crystal & space group & case & theory & remark & substitution energy [eV] \\
\hline
Ag4Sn2Se5 & C2/m & Sb substituting for Sn, 1 in 6 & HSE06 & doubtful: it includes the strain energy of another functional's geometry & 0.28 \\